{"compound": "polar Pca2₁ phase of ZrO₂ with 6.25 cat.% Ge", "system": "(001) film at -1% biaxial strain, one quasi-random Zr30Ge2O64 cell, single domain, axis 1 the long one and 3 along the polarization as counted from fluorite", "method": "DFT (PBEsol)", "remark": "not checked against measurements", "elastic stiffness constant C11 [GPa]": 351, "elastic stiffness constant C22 [GPa]": 371, "elastic stiffness constant C33 [GPa]": 384, "elastic stiffness constant C23 [GPa]": 136, "elastic stiffness constant C13 [GPa]": 113, "elastic stiffness constant C12 [GPa]": 149}
{"compound": "HfO₂:Ca (Pca2₁, 6.25% cation-site substitution, 3.12% of O sites vacant for charge balance)", "system": "(001) film at 0% biaxial strain, one quasi-random Hf30Ca2O62 cell, single domain, axis 1 the long one and 3 along the polarization as counted from fluorite", "method": "DFT-LDA", "remark": "not checked against measurements", "elastic stiffness constant C11 [GPa]": 389, "elastic stiffness constant C22 [GPa]": 382, "elastic stiffness constant C33 [GPa]": 384, "elastic stiffness constant C23 [GPa]": 134, "elastic stiffness constant C13 [GPa]": 133, "elastic stiffness constant C12 [GPa]": 162}
{"compound": "wurtzite-type GaN", "system": "(0001) film at +1% biaxial strain, single domain", "method": "DFT (PBEsol)", "remark": "not checked against measurements", "elastic stiffness constant C11 [GPa]": 327, "elastic stiffness constant C12 [GPa]": 113, "elastic stiffness constant C13 [GPa]": 88, "elastic stiffness constant C33 [GPa]": 362, "elastic stiffness constant C44 [GPa]": 93}
{"compound": "Hf₀.₅Zr₀.₅O₂:Lu (Pca2₁, 6.25% cation-site substitution, 1.56% of O sites vacant for charge balance)", "system": "(111) film at +2% biaxial strain, one quasi-random Hf15Zr15Lu2O63 cell, single domain, axis 1 the long one and 3 along the polarization as counted from fluorite", "method": "DFT (PBEsol)", "remark": "not checked against measurements", "elastic stiffness constant C11 [GPa]": 299, "elastic stiffness constant C22 [GPa]": 358, "elastic stiffness constant C33 [GPa]": 360, "elastic stiffness constant C23 [GPa]": 113, "elastic stiffness constant C13 [GPa]": 86, "elastic stiffness constant C12 [GPa]": 111}
{"compound": "Hf₀.₅Zr₀.₅O₂:Sc (Pca2₁, 12.5% cation-site substitution, 3.12% of O sites vacant for charge balance)", "system": "(111) film at 0% biaxial strain, one quasi-random Hf14Zr14Sc4O62 cell, single domain, axis 1 the long one and 3 along the polarization as counted from fluorite", "method": "r2SCAN meta-GGA", "remark": "not checked against measurements", "elastic stiffness constant C11 [GPa]": 321, "elastic stiffness constant C22 [GPa]": 390, "elastic stiffness constant C33 [GPa]": 401, "elastic stiffness constant C23 [GPa]": 129, "elastic stiffness constant C13 [GPa]": 98, "elastic stiffness constant C12 [GPa]": 129}
{"compound": "polar orthorhombic Hf₀.₅Zr₀.₅O₂ whose cation sites are 6.25% Y and 3.12% Ti, with 1.56% of the O sites vacant to compensate", "system": "stress-free, one quasi-random Zr15Hf14Y2TiO63 cell, single domain, axis 1 the long one and 3 along the polarization as counted from fluorite", "method": "r2SCAN meta-GGA", "remark": "not checked against measurements", "elastic stiffness constant C11 [GPa]": 336, "elastic stiffness constant C22 [GPa]": 383, "elastic stiffness constant C33 [GPa]": 386, "elastic stiffness constant C23 [GPa]": 127, "elastic stiffness constant C13 [GPa]": 103, "elastic stiffness constant C12 [GPa]": 131}
{"compound": "wurtzite Zn₀.₆₇Mg₀.₃₃O with Li on 8.33% of the cation sites and compensating vacancies on 4.17% of the O sites", "system": "stress-free, one quasi-random Zn28Mg16Li4O46 cell, single domain", "method": "DFT (PBEsol)", "remark": "not checked against measurements", "elastic stiffness constant C11 [GPa]": 168, "elastic stiffness constant C12 [GPa]": 97, "elastic stiffness constant C13 [GPa]": 86, "elastic stiffness constant C33 [GPa]": 158, "elastic stiffness constant C44 [GPa]": 36}
{"compound": "ZrO₂:La (Pca2₁, 12.5% cation-site substitution, 3.12% of O sites vacant for charge balance)", "system": "(001) film at +2% biaxial strain, one quasi-random Zr28La4O62 cell, single domain, axis 1 the long one and 3 along the polarization as counted from fluorite", "method": "DFT-LDA", "remark": "not checked against measurements; the polar phase is strongly distorted", "elastic stiffness constant C11 [GPa]": 244, "elastic stiffness constant C22 [GPa]": 346, "elastic stiffness constant C33 [GPa]": 336, "elastic stiffness constant C23 [GPa]": 124, "elastic stiffness constant C13 [GPa]": 80, "elastic stiffness constant C12 [GPa]": 79}
{"compound": "polar o-phase (Pca21) Hf₀.₅Zr₀.₅O₂ containing uncompensated O vacancies at a site concentration of 3.12%", "system": "(001) film at 0% biaxial strain, one quasi-random Hf16Zr16O62 cell, single domain, axis 1 the long one and 3 along the polarization as counted from fluorite", "method": "r2SCAN meta-GGA", "remark": "not checked against measurements", "elastic stiffness constant C11 [GPa]": 370, "elastic stiffness constant C22 [GPa]": 386, "elastic stiffness constant C33 [GPa]": 360, "elastic stiffness constant C23 [GPa]": 123, "elastic stiffness constant C13 [GPa]": 108, "elastic stiffness constant C12 [GPa]": 146}
{"compound": "wurtzite-type GaN with yttrium substituted on 33.3% of the cation sites", "system": "(0001) film at 0% biaxial strain, one quasi-random Ga32Y16N48 cell, single domain", "method": "DFT (PBEsol)", "remark": "not checked against measurements", "elastic stiffness constant C11 [GPa]": 226, "elastic stiffness constant C12 [GPa]": 123, "elastic stiffness constant C13 [GPa]": 114, "elastic stiffness constant C33 [GPa]": 202, "elastic stiffness constant C44 [GPa]": 59}
{"compound": "wurtzite-type GaN with lutetium substituted on 33.3% of the cation sites", "system": "(0001) film at +3% biaxial strain, one quasi-random Ga32Lu16N48 cell, single domain", "method": "DFT (PBEsol)", "remark": "not checked against measurements", "elastic stiffness constant C11 [GPa]": 224, "elastic stiffness constant C12 [GPa]": 107, "elastic stiffness constant C13 [GPa]": 105, "elastic stiffness constant C33 [GPa]": 176, "elastic stiffness constant C44 [GPa]": 80}
{"compound": "wurtzite ZnO with Mg on 66.7% of the cation sites", "system": "(0001) film at -1% biaxial strain, one quasi-random Mg32Zn16O48 cell, single domain", "method": "r2SCAN meta-GGA", "remark": "not checked against measurements", "elastic stiffness constant C11 [GPa]": 210, "elastic stiffness constant C12 [GPa]": 116, "elastic stiffness constant C13 [GPa]": 101, "elastic stiffness constant C33 [GPa]": 192, "elastic stiffness constant C44 [GPa]": 48}
{"compound": "wurtzite Al₀.₇₅Sc₀.₂₅N with 4.17% Ca and 4.17% Zr on the cation sublattice", "system": "stress-free, one quasi-random Al32Sc12Zr2Ca2N48 cell, single domain", "method": "HSE06 hybrid DFT", "remark": "not checked against measurements", "elastic stiffness constant C11 [GPa]": 301, "elastic stiffness constant C12 [GPa]": 146, "elastic stiffness constant C13 [GPa]": 129, "elastic stiffness constant C33 [GPa]": 224, "elastic stiffness constant C44 [GPa]": 98}
{"compound": "polar Pca2₁ phase of ZrO₂ doped with N on 6.25% of anion sites and compensated by vacancies on 3.12% of O sites", "system": "stress-free, Zr32O58N4 cell, single domain, axis 1 the long one and 3 along the polarization as counted from fluorite", "method": "DFT (PBEsol)", "remark": "not checked against measurements; the polar phase is strongly distorted; a more distorted form of the stress-free polar phase is lower", "elastic stiffness constant C11 [GPa]": 348, "elastic stiffness constant C22 [GPa]": 404, "elastic stiffness constant C33 [GPa]": 397, "elastic stiffness constant C23 [GPa]": 138, "elastic stiffness constant C13 [GPa]": 111, "elastic stiffness constant C12 [GPa]": 140}
{"compound": "polar Pca2₁ orthorhombic Hf₀.₅Zr₀.₅O₂", "system": "(111) film at +3% biaxial strain, one quasi-random Hf16Zr16O64 cell, single domain, axis 1 the long one and 3 along the polarization as counted from fluorite", "method": "r²SCAN+rVV10", "remark": "not checked against measurements", "elastic stiffness constant C11 [GPa]": 248, "elastic stiffness constant C22 [GPa]": 367, "elastic stiffness constant C33 [GPa]": 369, "elastic stiffness constant C23 [GPa]": 103, "elastic stiffness constant C13 [GPa]": 54, "elastic stiffness constant C12 [GPa]": 76}
{"compound": "wurtzite AlN with 37.5% Zn and 12.5% Mo on the cation sublattice", "system": "stress-free, one quasi-random Al24Zn18Mo6N48 cell, single domain", "method": "HSE06 hybrid DFT", "remark": "not checked against measurements; the gap is narrow, which makes responses unsure; only r2SCAN+rVV10 found the lowest electronic state; an electronic state is unsure", "elastic stiffness constant C11 [GPa]": 274, "elastic stiffness constant C12 [GPa]": 115, "elastic stiffness constant C13 [GPa]": 88, "elastic stiffness constant C33 [GPa]": 219, "elastic stiffness constant C44 [GPa]": 75}